pristine Cu(111), reaction Hf(OtBu)4 → Hf(OtBu)3* + OtBu* (Hf(OtBu)4 = tetrakis(tert-butoxo)hafnium) at a full inhibitor layer of butylphosphonic acid (bound by BuPO3H2 → PC4H10O3* + ½ H2; 5.4 per nm²), less one molecule per cell,, 1.48 nm² cell, gas at 10 Pa by transition-state theory on rev-vdW-DF2//r2SCAN+rVV10 (remark: not checked against measurements; a surface atom is drawn up, over an unknown barrier; from a constrained structure, not a true saddle; the final products' energy is unknown; the inhibitors move aside, over an unknown barrier; the reference layer relaxed to a lower form; with estimated vibrations) => log10(net TOF / s⁻¹) at 150 °C, without competing reactions -39.8, log10(net TOF / s⁻¹) at 250 °C, without competing reactions -33.1, log10(net TOF / s⁻¹) at 350 °C, without competing reactions -28.4
model SiOCH: methylated a-SiO2, 2.8 Si-CH3 nm⁻², 1.4 OH nm⁻², reaction O-H* + Ru(tmm)(CO)3 → O-Ru(CO)3(tmm·H)* (Ru(tmm)(CO)3 = tricarbonyl(trimethylenemethane)ruthenium) at a full inhibitor layer of butanoic acid (bound by nPrCOOH + OH* → C4H7O2* + H2O; 0.7 per nm²), 1.45 nm² cell, gas at 10 Pa by transition-state theory on HSE06-D3(BJ)//r2SCAN+rVV10 (remark: not checked against measurements; one patch of a glass that a learned potential made; the product can fall back, so it assumes a further step that takes 1 s; the slab may have a lower form; with estimated vibrations) => log10(net TOF / s⁻¹) at 150 °C, without competing reactions -29.0, log10(net TOF / s⁻¹) at 250 °C, without competing reactions -26.1, log10(net TOF / s⁻¹) at 350 °C, without competing reactions -24.1
non-crystalline HfO2 with 6.7 surface OH groups per square nanometer, reaction HfCp(NMe2)3 → HfCp(NMe2)3* (between the inhibitors; HfCp(NMe2)3 = (cyclopentadienyl)tris(dimethylamido)hafnium) at a full inhibitor layer of 1,3-dimethylimidazol-2-ylidene (bound by IMe + H* → C5H9N2*; 0.8 per nm²), 1.19 nm² cell, gas at 10 Pa by transition-state theory on HSE06-D3(BJ)//r2SCAN+rVV10 (remark: not checked against measurements; from a constrained structure, not a true saddle; one patch of a glass that a learned potential made; the product can fall back, so it assumes a further step that takes 1 s; the top may be a constrained point on the way into the layer; with estimated vibrations) => log10(net TOF / s⁻¹) at 150 °C, without competing reactions 1.7, log10(net TOF / s⁻¹) at 250 °C, without competing reactions -2.5, log10(net TOF / s⁻¹) at 350 °C, without competing reactions -5.3
pristine Ru(0001), reaction Hf(NMe2)4 → Hf(NMe2)4* (between the inhibitors; Hf(NMe2)4 = tetrakis(dimethylamido)hafnium) at a full inhibitor layer of 1,2,4-triazole (bound by triazole → C2H3N3*; 3.8 per nm²), less one molecule per cell,, 1.57 nm² cell, gas at 10 Pa by transition-state theory on optB88-vdW//r2SCAN+rVV10 (remark: not checked against measurements; from a constrained structure, not a true saddle; the inhibitors move aside, over an unknown barrier; the product can fall back, so it assumes a further step that takes 1 s; the top may be a constrained point on the way into the layer; with estimated vibrations) => log10(net TOF / s⁻¹) at 150 °C, without competing reactions -1.1, log10(net TOF / s⁻¹) at 250 °C, without competing reactions -4.8, log10(net TOF / s⁻¹) at 350 °C, without competing reactions -7.2
hydroxylated m-ZrO2(-111), bridging OH coverage 4.5 nm⁻², reaction Ru(tmm)(CO)3 → Ru(tmm)(CO)2* + CO (Ru(tmm)(CO)3 = tricarbonyl(trimethylenemethane)ruthenium), 1.33 nm² cell, gas at 10 Pa by transition-state theory on optB88-vdW//r2SCAN+rVV10 (remark: r2SCAN+rVV10 missed its lab check on sticking probabilities) => log10(net TOF / s⁻¹) at 150 °C, without competing reactions -9.1, log10(net TOF / s⁻¹) at 250 °C, without competing reactions -7.5, log10(net TOF / s⁻¹) at 350 °C, without competing reactions -6.4, log10(net TOF / s⁻¹) at 450 °C, without competing reactions -5.6
non-crystalline Al2O3 with 7.2 surface OH groups per square nanometer, reaction C4H10O3P* + H2 → BuPO3H2 + H* at a full inhibitor layer of butylphosphonic acid (bound by BuPO3H2 + OH* → PC4H10O3* + H2O; 5.4 per nm²), 1.11 nm² cell, gas at 10 Pa by transition-state theory on HSE06-D3(BJ)//r2SCAN+rVV10 (remark: r2SCAN+rVV10 missed its lab check on layers' densities and losses; a higher saddle may lie on the way; one patch of a glass that a learned potential made; other bonds change too; the loss may only thin the layer; the reference surface relaxed to a lower form; the slab has a lower form) => log10(net TOF / s⁻¹) at 150 °C, without competing reactions -20.2, log10(net TOF / s⁻¹) at 250 °C, without competing reactions -15.3, log10(net TOF / s⁻¹) at 350 °C, without competing reactions -12.4, log10(net TOF / s⁻¹) at 450 °C, without competing reactions -10.3
pristine W(110), reaction Mo(C6H6)2 → C12H11Mo* + H* (by C-H scission) at a full inhibitor layer of acetic acid (bound by AcOH → C2H3O2* + ½ H2; 7.4 per nm²), less one molecule per cell,, 1.48 nm² cell, gas at 10 Pa by transition-state theory on optB88-vdW//r2SCAN+rVV10 (remark: not checked against measurements; a higher saddle may lie on the way; a lower path may exist; a product has no bond to the surface, and might desorb; a spectator ligand has slipped on or left its metal; a structure isn't fully relaxed; with estimated vibrations) => log10(net TOF / s⁻¹) at 150 °C, without competing reactions -44.7, log10(net TOF / s⁻¹) at 250 °C, without competing reactions -36.3, log10(net TOF / s⁻¹) at 350 °C, without competing reactions -30.5
Cu native-oxide surrogate, Cu2O(100) with 5.6 bridging OH per square nanometer, reaction Ru(C6H6)(chd) → C12H13Ru* + H* (by C-H scission, and then H2O leaves to the gas, taking the surface's OH with it; Ru(C6H6)(chd) = (benzene)(1,3-cyclohexadiene)ruthenium), 1.43 nm² cell, gas at 10 Pa by transition-state theory on rev-vdW-DF2//r2SCAN+rVV10 (remark: this method missed its lab check on sticking probabilities; a lower path may exist; an upper limit) => log10(net TOF / s⁻¹) at 150 °C, without competing reactions -8.8, log10(net TOF / s⁻¹) at 250 °C, without competing reactions -7.2, log10(net TOF / s⁻¹) at 350 °C, without competing reactions -6.1, log10(net TOF / s⁻¹) at 450 °C, without competing reactions -5.3
amorphous Si3N4 with 4.3 NH2 and 4.3 NH per nm², reaction N-H* + HfCp2Me2 → N-Hf(C5H5)2Me* + CH4 (HfCp2Me2 = bis(cyclopentadienyl)dimethylhafnium) at a full inhibitor layer of acetic acid (bound by AcOH + NH2* → C2H3O2* + NH3; 4.3 per nm²), 1.16 nm² cell, gas at 10 Pa by transition-state theory on rev-vdW-DF2//r2SCAN+rVV10 (remark: not checked against measurements; from a constrained structure, not a true saddle; its edge-sharing tetrahedra may be unusually reactive; one patch of a glass that a learned potential made; the slab has a lower form; with estimated vibrations) => log10(net TOF / s⁻¹) at 150 °C, without competing reactions -17.9, log10(net TOF / s⁻¹) at 250 °C, without competing reactions -15.0, log10(net TOF / s⁻¹) at 350 °C, without competing reactions -13.1
bare TiN(100) surface, reaction BuSH → SH* + C4H9* (BuSH = butanethiol), 1.16 nm² cell, gas at 10 Pa by transition-state theory on rev-vdW-DF2//r2SCAN+rVV10 (remark: this method missed its lab check on sticking probabilities; the product can fall back, so it assumes a further step that takes 1 s; with estimated vibrations) => log10(net TOF / s⁻¹) at 150 °C, without competing reactions -1.6, log10(net TOF / s⁻¹) at 250 °C, without competing reactions -2.3, log10(net TOF / s⁻¹) at 350 °C, without competing reactions -4.1, log10(net TOF / s⁻¹) at 450 °C, without competing reactions -5.4
pristine Mo(110), reaction Mo(NMe2)4 → Mo(NMe2)3* + NMe2* (Mo(NMe2)4 = tetrakis(dimethylamido)molybdenum) at a full inhibitor layer of butanethiol (bound by BuSH → C4H9S* + ½ H2; 5.9 per nm²), less one molecule per cell,, 1.54 nm² cell, gas at 10 Pa by transition-state theory on r2SCAN+rVV10 (remark: not checked against measurements; from a constrained structure, not a true saddle; its electronic state is in doubt; the final products' energy is unknown; with estimated vibrations) => log10(net TOF / s⁻¹) at 150 °C, without competing reactions -72.2, log10(net TOF / s⁻¹) at 250 °C, without competing reactions -59.4, log10(net TOF / s⁻¹) at 350 °C, without competing reactions -50.7